initially clean Au(111) after adsorption of 6.9 O atoms per nm² (0.87 nm² slab cell) was studied in RPBE//r2SCAN+rVV10 (remark: a rebuilt layer, which a real surface needn't reach; r2SCAN+rVV10 missed its lab check on level shifts), where its work function equals 6.09 eV and its change in work function from the unmodified surface equals 1.10 eV.

initially clean Mo(100) after adsorption of 15.2 H atoms per nm² (0.79 nm² slab cell) was studied in r2SCAN+rVV10 (remark: r2SCAN+rVV10's magnetism here may be an artefact; this method missed its lab check on level shifts), where its work function equals 4.91 eV and its change in work function from the unmodified surface equals 0.76 eV.